Hf2GeN (space group P6_3/mmc), (0001) biaxial strain, ε = +1.2% / HSE / computed band gap: 0.0 eV
dicopper antimonide (space group Fm-3m) / DFT-LDA / heat of formation: 0.2 eV per atom [observed: Cu2Sb (P4/nmm): formation enthalpy -2.75 kcal/mol]
ordered Cd0.25Hg0.75Te (space group Amm2), +5.4% shear, axes [001] and [100] / PBEsol+D3 (remark: doubtful: the gap is so narrow that the bands may be crossed or inverted) / computed minimum direct band gap: 0.124 eV
MgCdHgTe3 (space group Imm2) / r²SCAN / volume: 35 Å³ per atom
TaMoCo6 (space group P4/mmm) / vdW-DF3-opt2 / computed band gap: 0.0 eV
Ta2Ge (space group I4/mcm) / r²SCAN / density of states within about 0.2 eV of the Fermi energy: 0.559 states/eV per atom / free-carrier plasma energy averaged over all directions: 3.724 eV / in-plane Drude plasma frequency: 3.336 eV / ωp ∥ c: 4.398 eV / directionally averaged resistivity–mean free path product: 15.02 10⁻¹⁶ Ω m² / basal-plane ρλ: 18.87 10⁻¹⁶ Ω m²
TaRu3 (space group I4/mmm), cell parameters taken from WRu3 / r²SCAN / ρab (phonon-limited, 300 K): 15.74 μΩ-cm / c-axis electron-phonon resistivity at 300 K: 14.60 μΩ-cm / total EPC strength λ: 0.694 / electron MFP at 300 K: 4.350 nm
Mn3PdC (space group Pm-3m) / MACE-MPA-0 (machine-learned potential) (remark: not the ground state; without LO-TO splitting) / highest Γ-point phonon frequency: 599 1/cm